Calculations on the reaction Rh(acac)(cod)* + O* → Rh(cod)* + CH3C(O)2CHC(CH3)O* on Rh(100) (acac: acetylacetonate, cod: 1,5-cyclooctadiene) with harmonic transition-state theory on RPBE//rev-vdW-DF2 (remark: only an estimate, as no saddle converged) yield a log₁₀(k1/s⁻¹), forward step, per site with θ = 1 for each adsorbed reactant, T = 200 °C of 7.9, a log₁₀(k1/s⁻¹), forward step, per site with θ = 1 for each adsorbed reactant, T = 300 °C of 8.7, a log₁₀(k1/s⁻¹), forward step, per site with θ = 1 for each adsorbed reactant, T = 400 °C of 9.2 and a log10 of the reverse reaction rate per site in s⁻¹ at unit coverages and 300 °C of 7.1.
With harmonic transition-state theory on RPBE//rev-vdW-DF2, we obtain for *HCHO → *CH₂ + *O on PF₃*-precovered Ru(0001), 2.9 PF₃* nm⁻² (A = 1.02 nm²) a base-10 logarithm of the forward reaction rate constant in s⁻¹ at 200 °C of 4.1, a base-10 logarithm of the forward reaction rate constant in s⁻¹ at 300 °C of 5.7, a base-10 logarithm of the forward reaction rate constant in s⁻¹ at 400 °C of 6.9 and a log10 of the reverse reaction rate per site in s⁻¹ at unit coverages and 300 °C of -2.5.
Calculations on the reaction HCO* → CH* + O* on Al-terminated Ni2Al3(10-11) with harmonic transition-state theory on rev-vdW-DF2 (remark: this method missed its lab check on barriers) yield a base-10 logarithm of the forward reaction rate constant in s⁻¹ at 200 °C of 6.2, a base-10 logarithm of the forward reaction rate constant in s⁻¹ at 300 °C of 7.5, a base-10 logarithm of the forward reaction rate constant in s⁻¹ at 400 °C of 8.4 and a log10 of the reverse reaction rate per site in s⁻¹ at unit coverages and 300 °C of -10.6.
Calculations on surface decomposition of Al(CH₃)₂F* to Al(CH₃)₂* + F* on the Al termination of NiAl(100) with harmonic transition-state theory on r2SCAN+rVV10//rev-vdW-DF2 (remark: the same calculation in rev-vdW-DF2 missed its lab check on barriers) yield a base-10 logarithm of the forward reaction rate constant in s⁻¹ at 200 °C of 7.6, a base-10 logarithm of the forward reaction rate constant in s⁻¹ at 300 °C of 8.7, a base-10 logarithm of the forward reaction rate constant in s⁻¹ at 400 °C of 9.5, a log10 of the reverse reaction rate per site in s⁻¹ at unit coverages and 300 °C of 6.3 and a log10 γ at 300 °C, γ = reaction probability per gas-surface collision of 0.0.
With harmonic transition-state theory on optB88-vdW//rev-vdW-DF2, we obtain for the reaction Si₃H₈* → SiH₃SiH₂SiH₂* + H* on Ni-terminated δ-Ni₂Si(100) (axes b < a < c) precovered with 2.9 CH₂CHCH₂ per nm² (A = 1.05 nm²) (remark: the same calculation in rev-vdW-DF2 missed its lab check on clean surfaces' barriers; the layer rearranges into a higher form than its reference, and a lower one may exist; an adsorbate has partly split; it may split as it lands) a base-10 logarithm of the forward reaction rate constant in s⁻¹ at 200 °C of 9.5, a base-10 logarithm of the forward reaction rate constant in s⁻¹ at 300 °C of 10.1 and a base-10 logarithm of the forward reaction rate constant in s⁻¹ at 400 °C of 10.6.
With harmonic transition-state theory on rev-vdW-DF2, we obtain for the reaction Al(dmap)I* → Al(dmap)* + I* on Al/Cu-terminated η2-CuAl(001) (axes b < c < a) (dmap: 1-dimethylamino-2-propoxide) (remark: this method missed its lab check on barriers; the saddle has no imaginary mode on a rigid slab) a base-10 logarithm of the forward reaction rate constant in s⁻¹ at 200 °C of 9.5, a base-10 logarithm of the forward reaction rate constant in s⁻¹ at 300 °C of 10.0 and a base-10 logarithm of the forward reaction rate constant in s⁻¹ at 400 °C of 10.3.
With harmonic transition-state theory on optB88-vdW//rev-vdW-DF2, we obtain for the reaction Ru(acac)(CO)2* → Ru(acac)(CO)* + CO* on Al/Ru-terminated RuAl(110) (acac: acetylacetonate) (remark: the same calculation in rev-vdW-DF2 missed its lab check on barriers) a base-10 logarithm of the forward reaction rate constant in s⁻¹ at 200 °C of 6.1, a base-10 logarithm of the forward reaction rate constant in s⁻¹ at 300 °C of 7.1, a base-10 logarithm of the forward reaction rate constant in s⁻¹ at 400 °C of 7.8 and a log10 of the reverse reaction rate per site in s⁻¹ at unit coverages and 300 °C of 5.0.
With harmonic transition-state theory on r2SCAN+rVV10//rev-vdW-DF2, we obtain for the reaction NiCp(NO)* → Ni(NO)* + (Cp)* on Si-terminated NiSi2(111) precovered with 7.8 H per nm² (1.15 nm² cell) (remark: the same calculation in rev-vdW-DF2 missed its lab check on clean surfaces' barriers; the layer rearranges into a higher form than its reference, and a lower one may exist; the path may rise further; only an estimate, as no saddle converged; may be too fast, as any rise to the separated fragments isn't counted) a base-10 logarithm of the forward reaction rate constant in s⁻¹ at 200 °C of -2.3, a base-10 logarithm of the forward reaction rate constant in s⁻¹ at 300 °C of 0.4, a base-10 logarithm of the forward reaction rate constant in s⁻¹ at 400 °C of 2.3 and a log10 of the reactive sticking coefficient at 300 °C, neglecting site blocking by the layer of -11.4.